## interstitial H near the interface of SiO₂ on Si₀.₇₅Ge₀.₂₅(001) strained to Si, within amorphous SiO₂, 1.9 Å off interface 2, attached to 1 O in charge state q = +1, to 1 Si in charge state q = -1
DFT (r2SCAN) results
remark: one site in one model; a metastable level in HSE06; a lower state of another sort isn't counted; the H stays a proton, with its electrons on the stack's own atoms; its depth differs with its charge; the same calculation in HSE06 missed its lab check
transition level above valence band of Si0.75Ge0.25 (0/-1): 0.14 eV

## α-cristobalite SiO₂(101) terminated by 4.9 non-geminal single silanol groups per nm², reaction Ru(chd)(CO)3 → Ru(chd)(CO)2* + CO (neutral ligand's displacement; chd = 1,3-cyclohexadiene), slab model with a 1.63 nm² lateral cell
ωB97M-V//r²SCAN+rVV10 results
remark: not checked against measurements
activation barrier (from the adsorbed state): 1.42 eV
transition-state energy (relative to the separated reactants): 0.76 eV
reverse barrier (from the adsorbed products): 0.32 eV
overall barrier (largest rise from any state to a later one, desorption included): 1.42 eV

## polar orthorhombic (Pca21) Hf₀.₅Zr₀.₅O₂ with Ti on 18.8% of the cation sites, zero stress, single Hf₁₃Zr₁₃Ti₆O₆₄ SQS, single domain, axis 1 ∥ long axis, axis 3 ∥ P (fluorite reference)
DFT (LDA) results
remark: not checked against measurements
elastic constant C44: 84 GPa
elastic constant C55: 82 GPa
elastic constant C66: 129 GPa

## cubic In₂O₃, substitutional Bi on the In site (Bi_In), most favourable atomic arrangement for each defect charge
hybrid DFT (HSE06) results
remark: not checked against measurements
transition level above valence band (+1/0): 1.76 eV
pressure coefficient of the transition level's height above the valence band (+1/0): 20 meV/GPa
pressure coefficient of the transition level's depth below the conduction band (+1/0): 17 meV/GPa